compound  symmetry  case  functional  remark  result  experiment
BiNbO$_{4}$  P2/c  -  HSE06  -  calculated band gap 3.34 eV  BiNbO4 (phase not stated): band gap = 3.5 eV
IrAgCu$_{6}$  P4/mmm  -  PET-MAD-S 1.6 (machine-learned potential)  -  arithmetic mean of the Voigt and Reuss shear moduli 59.55 GPa; VRH-averaged elastic modulus E 157.8 GPa; C$_{11}$ 193.8 GPa; C$_{12}$ 124.7 GPa; C$_{13}$ 130.3 GPa; C$_{33}$ 190.6 GPa  -
Cd$_{3}$HgZn$_{2}$Te$_{5}$Se  Cm  -  r2SCAN  -  harmonic mean of the directional hole effective masses 0.191 m_0; max. Γ phonon freq. (computed cell) 193.5 cm⁻¹; E$_{mix}$ (ref. Cd$_{3}$HgZn$_{2}$Te$_{6}$ and Cd$_{3}$HgZn$_{2}$Se$_{6}$, both Cm) 7.865 meV atom⁻¹  -
Cd$_{2}$MgZn$_{3}$Te$_{6}$  P1  -  TASK  -  electron effective mass m* 0.16 m_0  -
V$_{4}$GaGe  P4/mmm  (001) in-plane biaxial strain of +1%  PBEsol  -  mean density of states in a window of roughly ±0.2 eV centred on E$_{F}$ 0.797 states/eV per atom; strain-induced change in total energy 2.894 meV atom⁻¹; mean in-plane stress σ$_{∥}$ (positive = tensile) 3.274 GPa  -
ScInSb$_{2}$Se$_{2}$Te$_{4}$  Pm  -  HSE06+D3(BJ)  doubtful: it includes the strain energy of another functional's geometry  ΔH$_{f}$ -0.60 eV per atom  -
SnGe  P63mc  -1% uniaxial strain along [0001]  HSEsol  -  mean density of states in a window of roughly ±0.2 eV centred on E$_{F}$ 0.012 states/eV per atom  -
TaW$_{2}$Mo  Immm  -  PET-OMat-S (machine-learned potential)  -  V/N 16.5 Å^3/atom  -
HfIn$_{2}$  P4/mmm  -  PBEsol  -  lowest ω$_{opt}$(Γ) (< 0 if imaginary) 62.45 cm⁻¹; c-axis electron-phonon resistivity at 300 K 29.19 μΩ cm; electron-phonon interaction constant lambda 0.381; electronic mean free path at T = 300 K 7.015 nm  -
LiYAuGa  F$\bar{4}$3m  -  PET-OMat-S (machine-learned potential)  without LO-TO splitting  ω$_{max}$(Γ) 273 cm⁻¹  -
Lu2BiSbO6  R3  +1% biaxial strain in the (0001) plane  PBEsol  -  a 6.024 angstrom; calculated density 8.249 g/cm3; average nearest-neighbour interatomic distance 2.109 angstrom; distance from antimony to the closest atom in its first coordination shell 2.051 angstrom; maximum distance from Sb to its first-shell neighbors 2.051 angstrom  -
WNiGa  P$\bar{6}$2m  -  PBEsol  -  C$_{33}$ 256.3 GPa; C$_{44}$ 110.9 GPa; Poisson's ratio ν$_{H}$ in the Hill approximation 0.378; longitudinal acoustic velocity (polycrystalline average) 4.905 km s⁻¹; aggregate shear-wave velocity V$_{S}$ 2.174 km s⁻¹; Debye characteristic temperature from elastic data 308.8 K  -
KInI2  R3m  -  HSE06  -  V/N 45.2 Å^3/atom  -
Sr$_{2}$LaTaO$_{6}$  C2/m  -  optB88-vdW  -  calculated band gap 3.54 eV  -
PtLi$_{2}$In  P4/mmm  -  PBEsol  -  ΔH$_{f}$ -0.48 eV per atom  -
Zr3Au2In  P4/mmm  -  r2SCAN+rVV10+SOC  -  V/N 20.0 Å^3/atom  -
Bi$_{3}$SbSe$_{3}$Te$_{3}$  R3m  -  r2SCAN+D3(BJ)  -  lowest ω$_{opt}$(Γ) (< 0 if imaginary) 15.99 cm⁻¹  -
CdMg$_{2}$OTe$_{2}$  C222  -  PBEsol+D3  -  mean density of states in a window of roughly ±0.2 eV centred on E$_{F}$ 0.057 states/eV per atom  -
Zr$_{4}$Cu$_{3}$PdAl$_{4}$  P2/m  -  EAM (force field)  -  bulk modulus K 116 GPa  -
MgV$_{2}$Ga$_{4}$  I4/mmm  -  AM05  -  ΔH$_{f}$ -0.22 eV per atom  -
CaF2-type PtAl$_{2}$  -  +1.2% strain applied along the [111] axis  SevenNet-l3i5 (machine-learned potential)  -  lowest ω$_{opt}$(Γ) (< 0 if imaginary) 192.1 cm⁻¹  -
ZrTiZn  I4mm  -  PBEsol+DMFT  -  highest long-lived on-site d-electron moment in the paramagnetic (PM) phase 0.206 Bohr magnetons; max. instantaneous d moment 1.691 Bohr magnetons; quasiparticle mass enhancement factor m*/m$_{b}$ 1.120  -
LiRuF$_{6}$  P312  (11$\bar{2}$0) in-plane biaxial strain of +2%  DD-PBE0  -  calculated band gap 6.19 eV  -
CsNa2LaCl6  R3  -  PBEsol  doubtful: two programs disagree under PBEsol  calculated min. direct gap 4.550 eV  -
Y$_{2}$C$_{3}$N$_{6}$  C2/m  -  PBEsol  -  bulk modulus K 109 GPa  -
zinc-blende SiGe  F-43m  +1% biaxial strain in the (110) plane  AM05  -  V/N 22.1 Å^3/atom  -
Cs$_{2}$HgSnS$_{4}$  C2  -  PET-OMat-S (machine-learned potential)  without LO-TO splitting  ω$_{max}$(Γ) 341 cm⁻¹  -
LaNi3Ag2  Cmmm  -  HSE06  -  mean density of states in a window of roughly ±0.2 eV centred on E$_{F}$ 0.389 states/eV per atom  -
TiTa$_{2}$Cr  P4/mmm  -  r2SCAN  -  lowest ω$_{opt}$(Γ) (< 0 if imaginary) 68.95 cm⁻¹  -
CsKSe  F-43m  -  mBEEF  -  harmonic mean of the directional hole effective masses 2.701 m_0  -
MgCd$_{4}$O$_{5}$  I4/m  -  PBEsol  without LO-TO splitting  ω$_{max}$(Γ) 421 cm⁻¹  -
omega-phase Ti  -  -1.5% strain applied along the [0001] axis  GFN1-xTB (tight binding)  -  strain-induced change in total energy 1.935 meV atom⁻¹; uniaxial normal stress (compression negative) -3.289 GPa  -